According to GGA-PBEsol, RuRhAu2 [I-4m2] has a heat of formation of 0.3 eV per atom. According to r2SCAN+rVV10, MnZnTe2 [P-4m2] has a heat of formation of -0.5 eV per atom. At the r2SCAN+D4 level, ZnSbSe$_2$S [P-1] shows a heat of formation of -0.3 eV per atom. According to MACE-MPA-0+D3(BJ) (machine-learned potential), CuH$_4$WNS$_4$ [I-4] has a heat of formation of -0.5 eV per atom. At the r²SCAN level, BaMgS2 [Pnma] shows a heat of formation of -2.1 eV per atom. According to LAK, SrLaAgGe [F-43m] has a heat of formation of -0.5 eV per atom. At the GGA-PBEsol level, Cs$_2$TeI$_6$ [Fm-3m] shows a heat of formation of -1.0 eV per atom. According to r²SCAN, WRh$_2$Ni [I4/mmm] has a heat of formation of -0.2 eV per atom. At the GGA-PBEsol level, BaZnGa$_2$Mg [I-4m2] shows a heat of formation of -0.3 eV per atom. According to MACE-MPA-0 (machine-learned potential), Ni$_2$AgGe [P4/mmm] has a heat of formation of 0.0 eV per atom. According to PBEsol+D3(BJ), Zn4SnSiO8 [I-4] (remark: doubtful: it includes the strain energy of another functional's geometry) has a heat of formation of -1.7 eV per atom. At the GAM level, Ba2AuAs [Fm-3m] shows a heat of formation of -0.7 eV per atom. According to AM05, KNa$_4$I$_5$ [R-3m] has a heat of formation of -1.4 eV per atom. According to PBEsol+D3, Cu$_2$HgSiSTe$_2$Se [Cm] (remark: doubtful: it includes the strain energy of another functional's geometry) has a heat of formation of -0.2 eV per atom. At the rMS-RPBEl level, NbCo$_4$Ag [F-43m] (remark: doubtful) shows a heat of formation of 0.0 eV per atom. At the r²SCAN level, MoRu$_2$Ni$_2$ [I4mm] shows a heat of formation of 0.2 eV per atom. At the r2SCAN+rVV10 level, orthorhombic InVO$_4$ shows a heat of formation of -2.3 eV per atom. At the HSE06+D3(BJ) level, AlPSe$_3$ [C2/m] shows a heat of formation of -0.4 eV per atom. At the GGA-PBEsol level, Pb$_5$SnS$_5$Se [P3m1] shows a heat of formation of -0.5 eV per atom. At the rSCAN level, YScCuAg [F-43m] shows a heat of formation of -0.3 eV per atom. At the HSE level, Au$_2$SnSTe$_2$ [P3m1] shows a heat of formation of 0.0 eV per atom. According to HSE, BaSrTiNbO$_6$ [F-43m] (remark: doubtful: it includes the strain energy of another functional's geometry) has a heat of formation of -3.1 eV per atom. According to GGA-PBEsol, Cd$_4$S$_3$O [Cm] has a heat of formation of -0.7 eV per atom. According to r²SCAN, Cd$_3$Ga$_3$Sb$_3$Se$_2$S [Cm] has a heat of formation of -0.5 eV per atom. At the PET-OMat-S (machine-learned potential) level, La$_2$NiPd$_3$As$_4$ [C222] shows a heat of formation of -0.9 eV per atom. According to PET-MAD-S 1.6+D3(BJ) (machine-learned potential), Ca$_3$MgPNI$_2$ [Pm] has a heat of formation of -1.5 eV per atom. According to SCAN+rVV10, Sn$_5$Ge$_4$C$_3$ [P3m1] has a heat of formation of 0.6 eV per atom. At the HSE level, CdMg$_4$Se$_4$Te [Imm2] shows a heat of formation of -1.2 eV per atom. At the GGA-PBEsol level, Zn$_3$ZrTi$_2$N$_6$ [P31m] shows a heat of formation of -0.9 eV per atom. According to GGA-PBEsol, Ta$_2$Zr$_2$MoP$_5$ [P-6m2] has a heat of formation of -1.0 eV per atom. At the r2SCAN+SOC level, YPdCd4 [F-43m] shows a heat of formation of -0.2 eV per atom. According to MACE-MPA-0 (machine-learned potential), InGa$_6$As$_4$Sb$_3$ [Cm] has a heat of formation of -0.2 eV per atom.